Simulation summary

## Sc₂AsPS₈ (P1, no. 1)
sX-LDA results
calculated band-gap energy: 2.1 eV

## NbZr₃C₂N₂ (P6̄m2, no. 187)
DFT-HSE06 results
remark: doubtful: it includes the strain energy of another functional's geometry
E_form: -1.3 eV atom⁻¹

## Ga3Se2S (P3m1)
HSE06+D3(BJ) results
calculated largest spacing between adjacent energy levels near the Fermi level: 1.790 eV
calculated HOMO-LUMO gap: 1.790 eV

## Bi₃CuLa₅ (P6₃/mcm, no. 193), Pd dopant on a Cu site (Pd_Cu), substitution level 1/4
BLYP results
remark: doubtful: it includes the strain energy of another functional's geometry
ΔE_sub: -1.5 eV

## AsS₂ (P3̄m1, no. 164)
vdW-DF3-opt1 results
density of states within about 0.4 eV of the Fermi energy: 0.455 states/eV per atom

## Cu₃AgSr₂Sb₄ (P4̄m2, no. 115)
TM results
density of states within about 0.4 eV of the Fermi energy: 0.319 states/eV per atom

## CrO₂ (Pnma, no. 62)
DFT-r2SCAN results
a-axis length: 9.203 Å
b lattice parameter: 2.915 Å
cell parameter along the c axis: 4.656 Å

## Sc2S3, Se substituting for S (3-fold site) in a sheet, 1 in 21
HSEsol results
calculated largest spacing between adjacent energy levels near the Fermi level: 2.877 eV
calculated HOMO-LUMO gap: 2.877 eV

## Al2B4N5P (R3)
r²SCAN+D3(BJ) results
reciprocal of the direction-averaged inverse hole effective mass: 1.312 mₑ

## GaInO₃ II, Mo dopant on a Ga site (Mo_Ga), substitution level 1/6
DFT-PBEsol results
remark: doubtful: the moment doesn't fit the electron count, so bands are partly filled on this k-mesh
net spin magnetic moment per cell: 2.438 μB
largest single-site spin moment (m_max): 1.247 μB

## SrAl2S4 (Cccm), neutral Sr vacancy, 28-atom cell, from the pure elements
DFT-HSE06 results
remark: doubtful: it includes the strain energy of another functional's geometry
defect formation enthalpy ΔHf: 8.4 eV

## Ag₇Pd₃ (P1̄, no. 2), Zn dopant on an Ag site (Zn_Ag) (site 3 of 4), substitution level 1/21
DFT-r2SCAN results
density of states within about 0.4 eV of the Fermi energy: 0.271 states/eV per atom

## B2 TbMg
LDA+U results
net magnetization: 3.2 μ_B/atom

## Ca6Cu6As3PSb2 (P-6)
DFT-HSE06 results
remark: doubtful: it includes the strain energy of another functional's geometry
mixing energy relative to Ca₃Cu₃As₂Sb and Ca₃Cu₃P₂Sb in the P6̄2m structure: 0.633 meV atom⁻¹

## (112̄0) SnSrS₃ surface (R3̄, no. 148), 10.2 Å thick film
DFT-HSE06 results
calculated band-gap energy: 2.0 eV

## CoAgRb₂Cl₆ (Fm3̄m, no. 225), neutral antisite Ag on the Rb sublattice (Ag_Rb), 40-atom supercell, referenced to the pure elements
DFT (LDA) results
remark: doubtful: it includes the strain energy of another functional's geometry
defect formation enthalpy ΔHf: 4.5 eV

## VSiSb (P4/nmm), neutral V vacancy, 24-atom cell
PBEsol+DMFT results
largest lasting magnetic moment of any d shell in the paramagnetic regime: 0.156 μB
max. instantaneous d moment: 1.861 μB

## (010) double perovskite PtZnLa₂O₆ surface, 8.6 Å thick film
vdW-DF results
remark: doubtful: it includes the strain energy of another functional's geometry
surface energy per unit area: 1.4 J/m^2

## (100) Hg₂Cd₃S₃Se₂ surface (C2, no. 5), 18.8 Å thick film
DFT-r2SCAN results
surface energy per unit area: 0.5 J/m^2

## TiFeSi (Pnma), (010) surface, 3.9 Å film
DFT-PBEsol results
average nearest-neighbor distance: 2.310 Å
extent of the slab's atomic coordinates along the surface normal: 2.060 Å
smallest interatomic separation: 2.282 Å

## Zn₄AgPt₅ (P4/mmm, no. 123), neutral antisite Ag on the Pt sublattice (Ag_Pt) (site 3 of 3), 40-atom supercell, referenced to the pure elements
DFT-r2SCAN results
defect formation enthalpy ΔHf: 0.3 eV

## (112̄0) SnCa₂Te₃ surface (P3̄m1, no. 164), 11.1 Å thick film
DFT (LDA) results
remark: doubtful: it includes the strain energy of another functional's geometry
surface energy per unit area: 0.7 J/m^2

## Ir₂FeMg (P4/mmm, no. 123), Ru dopant on a Fe site (Ru_Fe), substitution level 1/8
DFT-r2SCAN results
density of states within about 0.4 eV of the Fermi energy: 0.702 states/eV per atom
near-EF spin polarization: 2.88 %
net spin magnetic moment per cell: 2.132 μB
largest single-site spin moment (m_max): 3.166 μB

## La3CrAlS7 (P63), Cl substituting for S (site 1 of 3), 1 in 14
N12 results
remark: doubtful: it includes the strain energy of another functional's geometry
ΔE_sub: 0.5 eV

## YGd₃O₆ (R3̄, no. 148)
DFT-r2SCAN results
largest single-site spin moment (m_max): 6.912 μB

## Sc2AlNbO7 (Cm), neutral Nb-on-Sc antisite, 33-atom cell
r²SCAN+D3(BJ)-ATM results
net spin magnetic moment per cell: 2 μB
largest single-site spin moment (m_max): 1.005 μB

## NiBa₃N₂O (P4/mmm, no. 123), Cl dopant on an O site (Cl_O), substitution level 1/4
DFT-PBEsol results
ΔE_sub: 1.2 eV

## Bi₂Mg₆N (Fm3̄m, no. 225)
DFT-r2SCAN results
E_form: -0.4 eV atom⁻¹

## Ge₆TeSe₂S₃ (P1, no. 1)
PBE0 results
remark: doubtful: it includes the strain energy of another functional's geometry
mixing energy relative to Ge₆TeSe₅ and Ge₆TeS₅ in the Cm structure: 1.297 meV atom⁻¹

## V3C2 (Cmcm), (010) surface, 13.9 Å film
DFT-r2SCAN results
average nearest-neighbor distance: 1.980 Å
extent of the slab's atomic coordinates along the surface normal: 13.00 Å
smallest interatomic separation: 1.914 Å

## Ge₂As₂Te₅ (P3̄m1, no. 164), W dopant on an As site (W_As), substitution level 1/8
DFT-HSE06 results
calculated largest spacing between adjacent energy levels near the Fermi level: 0.322 eV
calculated HOMO-LUMO gap: 0.322 eV
net spin magnetic moment per cell: 3 μB
largest single-site spin moment (m_max): 2.009 μB

## (101̄0) Sn₃Rh₂IrSc₃ surface (P6̄2m, no. 189), 12.8 Å thick film
DFT-PBEsol results
surface energy per unit area: 1.5 J/m^2